We ran PBEsol on random substitution of aluminum by sulfur in NiAl (Pm-3m) (concentration 12% on the aluminum sublattice, 6.1 per 100 sites overall) (remark: many defects may have changed form on relaxing; not fully relaxed) and found that its typical spacing from one sulfur atom to the closest other sulfur atom is 3.40 Å, its typical separation of S from its nearest Al neighbour is 2.61 Å, its typical separation of S from its nearest Ni neighbour is 2.21 Å, its typical spacing from one aluminum atom to the closest other aluminum atom is 2.81 Å, its typical separation of Al from its nearest Ni neighbour is 2.44 Å and its typical spacing from one nickel atom to the closest other nickel atom is 2.79 Å.